DFT results

compound; theory; interface energy per unit area [J m-2]
ScPd2Ga on Ga2AsP(001); r²SCAN; 0.60
interface between NiSi2 and InAlAs2 (001); r²SCAN; 1.23
interface between YRh5 and CdSe (000-1); r²SCAN; -0.34
interface between Fe3Sn and ZnO (0001); r²SCAN; 1.38
interface between CoPt3 and 4H-SiC (000-1); r²SCAN; -0.58
interface between Nb and AlSb (001); r²SCAN; 0.60
interface between ZrAl3 and InGaP2 (110); r²SCAN; 0.98
interface between ZrIr2 and AlGaN2 (10-10); r²SCAN; 1.01